compound  symmetry  functional  remark  density of states within about 0.2 eV of the Fermi energy [states/eV per atom]
Al$_2$NiS$_4$  C2/m  DFT (LDA)  not the ground state; doubtful  0.446
Au$_2$Rh$_3$IrLa$_4$  Cm  r2SCAN+SOC  -  0.615